Calculated properties

Sb2S2Te (space group R3m), ultrathin sheet, 3 layers by r2SCAN (remark: doubtful) -> WF 4.00 eV
intermetallic Ca3Mg2In2, film with its surfaces parallel to the (001) planes, about 10 Å thick (on the ordered crystal's own axes) by vdW-DF2 -> WF 2.94 eV
(10-10) intermetallic Mg5Bi surface (space group P-62m), 19.2 Å film by PBEsol -> WF 3.48 eV
(101) intermetallic PtPd3Au2 surface (space group P4/mmm), 13.6 Å film by HSE06 -> WF 5.16 eV